## Na2Mg3H8 (space group C2/m, No. 12)
r2SCAN meta-GGA results
electric field gradient Vzz at Na: -0.39 ×10²¹ V/m²
EFG asymmetry parameter η at the Na site: 0.02
magnitude of the Na quadrupole coupling constant: 0.987 MHz
highest nuclear quadrupole resonance frequency of sodium: 0.494 MHz

## Ag2HfF6 (space group P42/mnm, No. 136)
r2SCAN meta-GGA results
electric field gradient Vzz at Ag: -3.03 ×10²¹ V/m²
EFG asymmetry parameter η at the Ag site: 0.84
electric field gradient Vzz at Hf: 6.97 ×10²¹ V/m²
EFG asymmetry parameter η at the Hf site: 0.35
magnitude of the Hf quadrupole coupling constant: 568 MHz
highest nuclear quadrupole resonance frequency of hafnium: 120 MHz

## CaCuGe (space group P-6m2, No. 187)
r2SCAN meta-GGA results
electric field gradient Vzz at Ca: -0.41 ×10²¹ V/m²
EFG asymmetry parameter η at the Ca site: 0.00
magnitude of the Ca quadrupole coupling constant: 0.405 MHz
highest nuclear quadrupole resonance frequency of calcium: 0.087 MHz
electric field gradient Vzz at Cu: 9.08 ×10²¹ V/m²
EFG asymmetry parameter η at the Cu site: 0.00

## Ta4NbIn (space group C2/m, No. 12)
r2SCAN meta-GGA results
electric field gradient Vzz at Nb: 11.3 ×10²¹ V/m²
EFG asymmetry parameter η at the Nb site: 0.11
magnitude of the Nb quadrupole coupling constant: 87.2 MHz
highest nuclear quadrupole resonance frequency of niobium: 14.5 MHz
electric field gradient Vzz at In: -3.52 ×10²¹ V/m²
EFG asymmetry parameter η at the In site: 0.08

## AgAl2O2(PO4) (space group C2/c, No. 15)
r2SCAN meta-GGA results
electric field gradient Vzz at Ag: -6.39 ×10²¹ V/m²
EFG asymmetry parameter η at the Ag site: 0.86
electric field gradient Vzz at Al: -1.79 ×10²¹ V/m²
EFG asymmetry parameter η at the Al site: 0.54
magnitude of the Al quadrupole coupling constant: 6.34 MHz
highest nuclear quadrupole resonance frequency of aluminum: 1.81 MHz

## CuNb2S4 (space group P3m1, No. 156)
r2SCAN+rVV10 results
electric field gradient Vzz at Cu: -4.26 ×10²¹ V/m²
EFG asymmetry parameter η at the Cu site: 0.00
magnitude of the Cu quadrupole coupling constant: 22.7 MHz
highest nuclear quadrupole resonance frequency of copper: 11.3 MHz

## FeCu2Zn (space group P4mm, No. 99)
r2SCAN meta-GGA results
electric field gradient Vzz at Fe: 5.67 ×10²¹ V/m²
EFG asymmetry parameter η at the Fe site: 0.00
electric field gradient Vzz at Zn: -1.89 ×10²¹ V/m²
EFG asymmetry parameter η at the Zn site: 0.00
magnitude of the Zn quadrupole coupling constant: 5.57 MHz
highest nuclear quadrupole resonance frequency of zinc: 1.67 MHz

## YbPdGe2 (space group Immm)
r2SCAN meta-GGA results
electric field gradient Vzz at Pd: -5.50 ×10²¹ V/m²
EFG asymmetry parameter η at the Pd site: 0.87
magnitude of the Pd quadrupole coupling constant: 87.7 MHz
highest nuclear quadrupole resonance frequency of palladium: 23.7 MHz